First-principles data

crystal & system & functional & remark & Ti 2p3/2 binding energy (referenced to the Fermi level, calibrated to one measured line) [eV] \\
\hline
bare, unpassivated (001) surface of the C54 polymorph of TiSi$_{2}$ & surface Ti atom (bonded to 8 Si, and to Cl and Al of the adsorbate; 0.1 Å above the adsorbate-free surface's top heavy atom) beside intact adsorbed AlCl3, 0.64 nm⁻² coverage & PBEsol ΔSCF on r2SCAN+rVV10 geometries & its lab check passed, but had no case like this; the thin slab distorts; the surface is metastable, as it has a lower form; its calibration, in a metal, may not carry over; at best metastable, as a reacted form is lower; a bond of the surface opens & 454.13 \\
clean TiN(100) surface & surface Ti atom (bonded to 5 N, and to O of the adsorbate; 0.1 Å below the adsorbate-free surface's top heavy atom; one of 2 alike) beside intact adsorbed acetylacetone (enol), 0.86 nm⁻² coverage & r2SCAN ΔSCF on r2SCAN+rVV10 geometries & its lab check passed, but had no case like this; its calibration, in a metal, may not carry over & 455.03 \\